DFT results

zinc metagermanate (ZnGeO3) in Amm2, +3% uniaxial strain along [010] by r²SCAN → lattice constant a 3.002 Å, lattice constant b 5.747 Å, lattice constant c 8.329 Å, density 4.298 g/cm³, mean distance to the nearest neighbour 1.812 Å, shortest distance from Zn to its first shell of neighbours 2.032 Å
Al3MnRh2 in P4/mmm, +0.75% biaxial strain in the (001) plane by GGA-PBEsol → volume 13 Å³/atom
Pd3Pt2 in I4/mmm, +1.5% biaxial strain in the (110) plane by rev-vdW-DF2 → theoretical band gap 0.0 eV
CdZn2PBr3 in Pm by PET-OMAD-S+D3(BJ) (machine-learned potential) → volume 26 Å³/atom